Calculated properties

Q: What does r²SCAN on r²SCAN+rVV10 geometries give for a surface Co atom (bonded to H and 7 Si; 0.6 Å below the adsorbate-free surface's top heavy atom) beside reacted HBr (split into Br (on Co and Si) and H (on Co)) on CoSi₂(111) (bare, Si-Co-Si termination) (surface coverage 0.91 nm⁻²) (remark: other products may be lower)?
A: The Bader charge of Co (ground state) is -0.95 e and the Bader charge of Co (with the core hole, counting its charge) is -0.70 e.

Task: estimate the LAK on r²SCAN geometries result for a Zn atom (bonded to 4 O; 2.97 Å from the defect) at interstitial H (charge +1; as a hydroxyl; nearest metals Zn at 2.4 Å, Zn at 2.6 Å, Zn at 2.6 Å, Zn at 3.0 Å and Ga at 3.0 Å) in amorphous Ga-Zn oxide (Ga:Zn = 1:5) (remark: such values missed their lab check; a learned potential made the glass; the sign means little, as η is near 1).
Answer: quadrupole coupling C_Q of ⁶⁷Zn 19.3 MHz

Task: estimate the HSE06 ΔSCF result for a Si atom (bonded to 4 C at 1.88 to 1.89 Å; 6.4 Å into the 4H-SiC from the interface) in a stack of SiO₂ film on (11̄00)-oriented 4H-SiC (remark: atoms' shifts narrowly missed their lab check; one small model of the interface; the frozen core made Si's shifts 12% too large in test molecules).
Answer: core-level Si 2p binding-energy shift (relative to the mean line inside the 4H-SiC) 0.00 eV

Task: estimate the PBEsol result for the perovskite polymorph of CaHfO₃ ((110) film, +2% biaxial epitaxial strain, Pnma, apc ≤ bpc) (remark: not checked against measurements).
Answer: lattice constant a 3.968 Å, lattice constant b 3.968 Å, lattice constant c 4.054 Å, volume per formula unit 63.75 Å³, mean bond angle at the anions that join octahedra 146.2 degrees and largest deviation of a cell angle from 90° 2.5 degrees